Task: estimate the r2SCAN+rVV10 result for an F atom (bonded to Si of the surface) of adsorbed atomic F on Si(100)-(2×1) with two H atoms per dimer, one at each end (coverage 0.85 per nm²) (remark: a bond of the surface opens).
Answer: bond length F-Si (to the surface) 1.62 Å and height above the adsorbate-free surface's top heavy atom 0.8 Å

Q: What does r2SCAN+rVV10 give for an F atom (bonded to Si, and to Mo of the surface) of intact adsorbed SiF2 on bare Mo(110) (coverage 0.89 per nm²)?
A: The bond length F-Si is 1.68 Å, the bond length F-Mo (to the surface) is 2.40 Å and the height above the adsorbate-free surface's top heavy atom is 2.4 Å.